formula	symmetry	method	remark	alloy formation enthalpy from the Fm-3m parent compounds TaC and TiC [meV atom⁻¹]
C3 Ta2 Ti1	#71	GGA-PBE	doubtful: it includes the strain energy of another functional's geometry	-61.36